DFT results

We ran LAK on r²SCAN geometries on an O atom (bonded to 4 In at 2.10 to 2.36 Å) in amorphous In-Ga-Zn oxide (In:Ga:Zn = 10:1:1) (defect-free, quenched sample 3) (remark: such values missed their lab check; a learned potential made the glass) and found that its ¹⁷O NMR quadrupolar coupling parameter C_Q is -2.07 MHz.
When interstitial H at the coincidence interface of tetragonal MoSi2(110) with bcc Ta(110) (1 solute per 1.06 nm², 3:7 surface unit cell match, twist angle 24.7°, Ta strain 1.4% and -3.1%) is calculated with RPBE (remark: the same calculation in r2SCAN missed its lab check; an idealized interface, with no sites tried inside the Ta; the conductor would break within itself first), the Rice-Wang strengthening energy per solute atom (positive = strengthening, negative = embrittling), solute remaining on the MoSi₂ surface is 0.03 eV.
We ran r²SCAN+rVV10//rev-vdW-DF2 on Al(CH₃)₂Cl₂(a) + Cu(a) → Al(CH₃)Cl₂(a) + Cu(CH₃)(a) on θ-CuAl₂(001) (Al-terminated) (remark: this method puts whole depositions too far uphill; the surface itself rearranges) and found that its reaction energy relative to isolated adsorbed species, without coadsorbate interactions is 0.18 eV.
We ran r²SCAN on N on O's site in alpha-Al2O3 (R-3c) (charge -1) and found that its distance of the nitrogen atom from its nominal lattice position is 0.03 Å.
When the reaction Al(CH3CH(CH2)CH3)2(CH3CH(CH3)O)* → Al(CH3CH(CH2)CH3)2* + CH3CH(CH3)O* on Al-terminated Al3Ti(110) is calculated with optB88-vdW//rev-vdW-DF2 (remark: this method puts whole depositions too far uphill), the reaction energy relative to isolated adsorbed species, without coadsorbate interactions is 0.22 eV.
We ran PBE0-D3(BJ)//ωB97X-D3(BJ) on the gas-phase dissociative ionization e⁻ + Ga(NEt2) → Ga⁺ + NEt2 + 2 e⁻ (remark: not checked against measurements) and found that its thermodynamic energy threshold E_thr at 0 K is 9.02 eV.
We ran r²SCAN+rVV10 on a free-standing (101) slab of tetragonal (P42/nmc) Hf₀.₅Zr₀.₅O₂ with 5 cation layers (indexing cell: 3.6 × 3.6 × 5.2 Å, cation order: alternating Hf/Zr planes, biaxial strain: +3%, adsorbates: none) (remark: not checked against measurements; it may have no barrier to the lower form; only metastable) and found that its layer-averaged cation Bader charge (cation layer 1, numbered from the positive face of the polarisation) is 2.64 e, its layer-averaged cation Bader charge (cation layer 2, numbered from the positive face of the polarisation) is 2.68 e, its layer-averaged cation Bader charge (cation layer 3, numbered from the positive face of the polarisation) is 2.67 e, its layer-averaged cation Bader charge (cation layer 4, numbered from the positive face of the polarisation) is 2.67 e and its layer-averaged cation Bader charge (cation layer 5, numbered from the positive face of the polarisation) is 2.64 e.
We ran rev-vdW-DF2 on the reaction tmeda* → CH3N(CH2)CH2CH2N(CH3)CH3* + H* on Ni/Si-terminated NiSi(111) (tmeda: tetramethylethylenediamine) and found that its breaking C-H bond distance at the TS is 1.91 Å, its modulus of the imaginary harmonic frequency of the transition structure on a rigid slab is 326 cm^-1, its net Bader charge of the adsorbate at the transition state is -0.20 e and its zero-point energy correction to the forward activation energy is -0.22 eV.
We ran scalar-relativistic r²SCAN on an isolated pair of neutral Co and Ir atoms (lowest electronic state found, spin-unrestricted) and found that its ⟨S²⟩(R = 1.4 Å) is 2.01, its ⟨S²⟩(R = 1.5 Å) is 6.03, its ⟨S²⟩(R = 1.6 Å) is 6.03, its ⟨S²⟩(R = 1.8 Å) is 6.04 and its ⟨S²⟩(R = 2 Å) is 12.07.
We ran PBEsol on r²SCAN+rVV10 geometries on a Pca2_1 HfO₂ (101) slab in vacuum (8 cation layers) (polar along c, peroxide formed by adding 1 O to each face of the 36 Å² cell) (remark: not checked against measurements; it may have no barrier to the lower form; only metastable) and found that its difference in vacuum energy level, positively poled face minus negatively poled face is -1.97 eV.
We ran r²SCAN+rVV10 on a Pca2_1 ZrO₂ (111) slab in vacuum (5 cation layers) (polar c axis, coverage of 1 H₂O per 46 Å² on each face) (remark: not checked against measurements; it may have no barrier to the lower form; only metastable) and found that its layer-averaged cation Bader charge (cation layer 1, numbered from the positive face of the polarisation) is 2.66 e, its layer-averaged cation Bader charge (cation layer 2, numbered from the positive face of the polarisation) is 2.68 e, its layer-averaged cation Bader charge (cation layer 3, numbered from the positive face of the polarisation) is 2.68 e, its layer-averaged cation Bader charge (cation layer 4, numbered from the positive face of the polarisation) is 2.68 e and its layer-averaged cation Bader charge (cation layer 5, numbered from the positive face of the polarisation) is 2.67 e.
We ran HSE on the Na_Si defect in zincblende GeSi (F-43m, cubic) (atoms exchanged with reservoirs of the pure elements) (remark: not converged with the cell's size; not checked against measurements) and found that its formation energy ΔE_f with the Fermi level at the center of the bandgap is 3.48 eV, its favoured charge state with the Fermi energy at the middle of the band gap is 0.00 e, its defect formation energy at the valence band maximum (q = +1) is 3.13 eV, its defect formation energy at the valence band maximum (q = 0) is 3.48 eV, its defect formation energy at the valence band maximum (q = -2) is 4.97 eV and its defect formation energy at the valence band maximum (q = -3) is 6.07 eV.
We ran PW6B95-D3(BJ)//ωB97X-D3(BJ) on the gas-phase reaction HCl + SiF(OSiH3)3 → HF + SiCl(OSiH3)3 (second reactant: a molecular model of a fluoride; surface modeled: silica) (remark: not checked against measurements) and found that its activation enthalpy at 298 K relative to the separated reactants on the singlet surface is 155.6 kJ/mol.
When the reaction Hf(OtBu)4 → Hf(OtBu)3* + OtBu* (Hf(OtBu)4 = tetrakis(tert-butoxo)hafnium) at a full inhibitor layer of acetylacetone (enol) (bound by Hacac → C5H7O2* + ½ H2; 2.7 per nm²) on bare W(110) (1.48 nm² cell) is calculated with rev-vdW-DF2//r²SCAN+rVV10 (remark: not checked against measurements; from a constrained structure, not a true saddle; the inhibitors move aside, over an unknown barrier), the transition-state energy referenced to the reactants at infinite separation is 4.26 eV, the E_a from the adsorbed state is 4.97 eV and the shift of the transition-state energy by the inhibitor, inhibited less uninhibited surface, each at its best site is 6.49 eV.
When the reaction [C2H3O2]* + Ru(dmpd)2 → dmpd* + [C2H3O2]Ru(dmpd) (Ru(dmpd)2 = bis(2,4-dimethylpentadienyl)ruthenium) at a full inhibitor layer of acetic acid (bound by AcOH + OH* → C2H3O2* + H2O; 3.4 per nm²) on OH-terminated amorphous SiO₂ (4.1 OH nm⁻²) (cell footprint 1.45 nm²) is calculated with r²SCAN+rVV10 (remark: not checked against measurements; a higher saddle may lie on the way; from a constrained structure, not a true saddle; one patch of a glass that a learned potential made; the slab has a lower form), the transition-state energy referenced to the reactants at infinite separation is 2.76 eV and the E_a from the adsorbed state is 3.54 eV.
We ran harmonic transition-state theory on optB88-vdW//rev-vdW-DF2 on the surface reaction RhI₂* → RhI* + I* on the Si-terminated MnP-type RhSi(011) surface (axes b < a < c) (remark: the same calculation in rev-vdW-DF2 missed its lab check on barriers) and found that its log₁₀ of the forward rate constant k_f (s⁻¹) at 200 °C is 9.0, its log₁₀ of the forward rate constant k_f (s⁻¹) at 300 °C is 9.6, its log₁₀ of the forward rate constant k_f (s⁻¹) at 400 °C is 10.0 and its log10 of the reverse reaction rate per site in s⁻¹ at unit coverages and 300 °C is 11.9.